Calculated properties

With HSE06 on r2SCAN geometries, we obtain for an O atom (bonded to 1 In, 1 Ga and 2 Zn at 1.89 to 2.17 Å) in a-InGaZnO₄ (cooling rate 3 K/ps) (quenched structure 5, no defects) (remark: such values missed their lab check; a learned potential made the glass) a ¹⁷O quadrupole coupling constant (C_Q) of -2.72 MHz.